First-principles data

* ZrCuPdAl (F4̄3m), with the lattice vectors of ZrIrPdAl: PBEsol λ 0.623, mean free path of electrons at 300 K 3.791 nm